TiHf₂NbO₈ (space group Pmmm) by SevenNet-0 (machine-learned potential) → heat of formation -3.13 eV atom⁻¹
LaBi₂FeO₆ (space group R3) by GGA-PBEsol → heat of formation -1.75 eV atom⁻¹
Cd₅Hg₂S₇ (space group R3m) by LDA → heat of formation -0.56 eV atom⁻¹
Ru₅Co₄Ni (space group P4/mmm) by MACE-MPA-0 (machine-learned potential) → heat of formation 0.32 eV atom⁻¹
Cu3AgN (space group Pm-3m) by PET-OMat-S (machine-learned potential) → heat of formation 0.22 eV atom⁻¹
niobium monophosphide (NbP) (space group P6₃/mmc), started as NiAs type by GGA-PBE → heat of formation -0.99 eV atom⁻¹
W₃GeSn₅ (space group Fmm2) by GGA-PBEsol (remark: doubtful: it includes the strain energy of another functional's geometry) → heat of formation 0.30 eV atom⁻¹
Ti3Ta2Al11 (space group P4mm) by r²SCAN (remark: doubtful: it includes the strain energy of another functional's geometry) → heat of formation -0.40 eV atom⁻¹